First-principles data

[ωB97M-V//ωB97X-D3(BJ)] gaseous Mn(MeCp), name: (methylcyclopentadienyl)manganese: Mn 4s share of the orbital emptied by vertical ionization = 87 %, share of the orbital emptied by vertical ionization that lies outside the free atoms' occupied shells = 8 %, root-mean-square radius of the orbital emptied by vertical ionization = 1.8 Å